r2SCAN meta-GGA predicts that monoclinic BaCu3PSe5 in No. 11 has a density of 4.83 g/cm³, an energy above competing phases of 128 meV/atom and a cohesive energy of 3.55 eV/atom.